DFT results

With HSE, we obtain for regular network O atom close to the interface of amorphous Al₂O₃ on amorphous InGaZn₄O₇ (2.6 Å into the amorphous InGaZn4O7 from interface 2, total charge +1, reaction: O-H → H on another O, sought towards the channel's middle) (remark: one path at one site in one model; not checked against measurements) a ΔE‡ (forward) of 0.93 eV, a barrier height for the reverse reaction of 0.86 eV and a ΔE_rxn of 0.06 eV.

Calculations on near-interface oxygen vacancy in a-Al₂O₃/a-InGaZnO₄ (1.6 Å into the amorphous InGaZnO4 from interface 2, total charge +2, reaction: H in the O vacancy + H on a nearby anion → the vacancy + H2) with HISS (remark: one path at one site in one model; the reactants have a lower arrangement; not checked against measurements) yield a ΔE‡ (forward) of 1.45 eV.

With r²SCAN, we obtain for a regular C-C bond near the interface of SiO2 on the polar faces of 4H-SiC (model 4) (1.1 Å into the 4H-SiC from interface 1, the Si face, (0001), of 4H-SiC against SiO2, total charge 0, reaction: C-C + H2O → C-OH + H-C) (remark: one path at one site in one model; not checked against measurements) a ΔE‡ (forward) of 3.35 eV, a barrier height for the reverse reaction of 1.70 eV and a ΔE_rxn of 1.66 eV.

With HISS, we obtain for an O vacancy near the interface of nitrided SiO2 on Si(001) (5.0 Å into the amorphous SiO2 from interface 1, total charge 0, reaction: Si-Si + H2 → Si-H + H-Si) (remark: one path at one site in one model; not checked against measurements) a ΔE‡ (forward) of 2.52 eV, a barrier height for the reverse reaction of 2.53 eV and a ΔE_rxn of -0.01 eV.

Calculations on a germanium dangling bond back-bonded to three germanium atoms near the interface of GeO₂ with Ge(001) (0.9 Å into the Ge from interface 1, total charge 0, reaction: Ge-H + H2O → Ge-OH + H2) with HISS (remark: one path at one site in one model; not checked against measurements) yield a ΔE‡ (forward) of 1.93 eV.

Calculations on a Ga dangling bond backed by two As atoms and one O atom near the Al₂O₃ interface with the cation-terminated (001) face of In₀.₅Ga₀.₅As (0.5 Å into the In0.5Ga0.5As from interface 1, the upper cation-terminated (001) face of In0.5Ga0.5As against Al2O3, total charge 0, reaction: Ga• + H2O → Ga-OH + H) with RPBE (remark: one path at one site in one model; the released atom ends up bonded, not free; the reactants have a lower arrangement; not checked against measurements) yield a ΔE‡ (forward) of 0.97 eV.

With r²SCAN+rVV10, we obtain for a Si dangling orbital (•Si≡Ge2Si) in the near-interface region of HfO₂/SiO₂ on (001)-oriented Si₀.₇₅Ge₀.₂₅ strained to the Si lattice (0.6 Å into the Si0.75Ge0.25 from interface 4, the lower (001) face of Si0.75Ge0.25 against SiO2, total charge 0, reaction: Si• + NH3 → Si-NH2 + H) (remark: one path at one site in one model; the bonds that change differ from those named; the released atom ends up bonded, not free; not checked against measurements) a ΔE‡ (forward) of 1.24 eV, a barrier height for the reverse reaction of 0.43 eV and a ΔE_rxn of 0.81 eV.

Calculations on an N dangling bond with three Al back bonds close to the interface of Al₂O₃ on (0001) Al₀.₂₅Ga₀.₇₅N (1.1 Å into the Al0.25Ga0.75N from interface 2, the N face, (000-1), of Al0.25Ga0.75N against Al2O3, total charge 0, reaction: N• + H2 → N-H + H) with r²SCAN (remark: one path at one site in one model; the start was held apart, and is no minimum; the H2 is bound to the site; the released atom ends up bonded, not free; a doubtful saddle; no saddle lies above both ends; not checked against measurements) yield a ΔE‡ (forward) of 0.00 eV.

With HISS, we obtain for an O vacancy near the interface of amorphous HfO2 on amorphous InGa3Zn2O8 (0.9 Å into the amorphous HfO2 from interface 2, total charge +1, reaction: H in the O vacancy → the vacancy + H on a nearby anion) (remark: one path at one site in one model; not checked against measurements) a ΔE‡ (forward) of 1.78 eV.

With HSE, we obtain for regular network O atom close to the interface of amorphous SiO₂ on amorphous InGaZnO₄ (5.6 Å into the amorphous SiO2 from interface 2, total charge +1, reaction: among the atoms of O-H, a step that breaks O-H and forms O-H) (remark: one path at one site in one model; a more direct path may be much lower; not checked against measurements) a ΔE‡ (forward) of 0.51 eV and a barrier height for the reverse reaction of 0.03 eV.

With HISS, we obtain for Si dangling bond with two Si and one O back bonds near the interface of Si(001) with a HfO₂/SiO₂ stack (0.6 Å into the Si from interface 1, the upper (001) face of Si against SiO2, total charge 0, reaction: Si-F + H2O → Si-OH + HF) (remark: one path at one site in one model; not checked against measurements) a ΔE‡ (forward) of 1.37 eV, a barrier height for the reverse reaction of 3.00 eV and a ΔE_rxn of -1.63 eV.

With RPBE, we obtain for an O vacancy near the interface of amorphous ZrO2 on amorphous SiO2 (5.4 Å into the amorphous SiO2 from interface 1, total charge 0, reaction: Si-Si + H2 → Si-H + H-Si) (remark: one path at one site in one model; may include a change elsewhere in the stack; not checked against measurements) a ΔE‡ (forward) of 2.22 eV, a barrier height for the reverse reaction of 1.90 eV and a ΔE_rxn of 0.33 eV.

With r²SCAN+rVV10, we obtain for intact Al–O bond near the amorphous Al₂O₃/amorphous In₃GaZn₂O₈ interface (2.8 Å into the amorphous Al2O3 from interface 2, total charge 0, reaction: Al-O + H2O → Al-OH + H-O) (remark: one path at one site in one model; the bonds that change differ from those named; may include a change elsewhere in the stack; not checked against measurements) a ΔE‡ (forward) of 0.51 eV, a barrier height for the reverse reaction of 0.18 eV and a ΔE_rxn of 0.34 eV.

Calculations on an unsaturated bond on Si coordinated by two Si atoms and one Ge atom close to where nitrided SiO₂ meets the (110) surface of Si₀.₇₅Ge₀.₂₅ strained to fit Si (0.9 Å into the Si0.75Ge0.25 from interface 2, total charge 0, reaction: Si• + H2 → Si-H + H) with LC-ωPBE (remark: one path at one site in one model; the released atom ends up bonded, not free; the same calculation in HSE06 missed its lab check) yield a ΔE‡ (forward) of 1.30 eV, a barrier height for the reverse reaction of 1.10 eV and a ΔE_rxn of 0.20 eV.

Calculations on a regular Hf-O bond near the interface of monoclinic HfO2(001) on amorphous SiO2 (0.3 Å into the monoclinic HfO2 from interface 1, total charge 0, reaction: Hf-O + HF → Hf-F + H-O) with r²SCAN (remark: one path at one site in one model; the bonds that change differ from those named; not checked against measurements) yield a ΔE‡ (forward) of 0.25 eV, a barrier height for the reverse reaction of 0.37 eV and a ΔE_rxn of -0.12 eV.

With r²SCAN+rVV10, we obtain for a silicon dangling bond back-bonded to three silicon atoms near the interface of Al₂O₃ with Si(001) (0.9 Å into the Si from interface 1, the upper (001) face of Si against Al2O3, total charge 0, reaction: Si-H + HF → Si-F + H2) (remark: one path at one site in one model; the bonds that change differ from those named; not checked against measurements) a ΔE‡ (forward) of 1.79 eV, a barrier height for the reverse reaction of 1.82 eV and a ΔE_rxn of -0.03 eV.

With RPBE, we obtain for regular Si-Si bonding site near the interface of Si(001) with Si₄O₅N₂ (1.0 Å into the Si from interface 1, total charge 0, reaction: among the atoms of Si-Si + HCl, a step that breaks Si-Si and Cl-H and forms Si-H, Si-Cl and Si-H) (remark: one path at one site in one model; a more direct path may be much lower; not checked against measurements) a ΔE‡ (forward) of 1.38 eV and a barrier height for the reverse reaction of 0.77 eV.

Calculations on a Si dangling bond (backed by two N and one O) near the interface of Si2N2O on Si(001) (3.5 Å into the amorphous Si2N2O from interface 1, total charge 0, reaction: Si• + HCl → Si-Cl + H) with r²SCAN+rVV10 (remark: one path at one site in one model; an end point may not be fully relaxed; more than one step, with one saddle converged; the path dips below its start; not checked against measurements) yield a ΔE‡ (forward) of 0.30 eV.

Calculations on V_S near the interface of amorphous SiO₂ deposited on monolayer MoS₂ (1.5 Å into the monolayer MoS2 from interface 1, total charge 0, reaction: the S vacancy + H2 → 2 H on its cations) with HISS (remark: one path at one site in one model; a higher saddle may be missing; a lower spin state wasn't relaxed; not checked against measurements) yield a ΔE‡ (forward) of 0.56 eV and a barrier height for the reverse reaction of 0.86 eV.

With HISS, we obtain for an N dangling bond (backed by two Si) near the interface of Si3N4 on Si(001) (0.1 Å into the amorphous Si3N4 from interface 1, total charge 0, reaction: N• + H2 → N-H + H) (remark: one path at one site in one model; the released atom ends up bonded, not free; a carrier stays in the bands, so the reacting atoms have another charge; not checked against measurements) a ΔE‡ (forward) of 0.74 eV, a barrier height for the reverse reaction of 1.56 eV and a ΔE_rxn of -0.82 eV.

Calculations on a Ga dangling bond back-bonded to three N atoms near the interface of Si₃N₄ on the polar faces of GaN (0.6 Å into the GaN from interface 1, the Ga face, (0001), of GaN against Si3N4, total charge 0, reaction: among the atoms of Ga-H + HF, a step that breaks Ga-H, Ga-F, Si-F and N-H and forms Ga-F and H-H) with HISS (remark: one path at one site in one model; a more direct path may be much lower; not checked against measurements) yield a ΔE‡ (forward) of 1.62 eV and a barrier height for the reverse reaction of 1.03 eV.

With HSE, we obtain for an O vacancy near the interface of amorphous Al2O3 on amorphous InGa3Zn2O8 (1.3 Å into the amorphous Al2O3 from interface 2, total charge +1, reaction: H in the O vacancy → the vacancy + H on a nearby anion) (remark: one path at one site in one model; not checked against measurements) a ΔE‡ (forward) of 1.84 eV, a barrier height for the reverse reaction of 0.90 eV and a ΔE_rxn of 0.94 eV.

With r²SCAN, we obtain for an O vacancy near the SiO₂/GaN interface, polar faces of GaN (0.7 Å into the amorphous SiO2 from interface 1, the Ga face, (0001), of GaN against SiO2, total charge +1, reaction: H in the O vacancy → the vacancy + H on a nearby anion) (remark: one path at one site in one model; not checked against measurements) a ΔE‡ (forward) of 2.25 eV, a barrier height for the reverse reaction of 1.58 eV and a ΔE_rxn of 0.67 eV.

With r²SCAN, we obtain for a Si dangling bond back-bonded to three N atoms near the interface of Si₃N₄ on the polar faces of Al₀.₂₅Ga₀.₇₅N (1.0 Å into the amorphous Si3N4 from interface 2, the N face, (000-1), of Al0.25Ga0.75N against Si3N4, total charge 0, reaction: Si-H → bare Si + H on a nearby anion) (remark: one path at one site in one model; a route with other bond changes is lower; not checked against measurements) a ΔE‡ (forward) of 2.80 eV and a barrier height for the reverse reaction of 1.20 eV.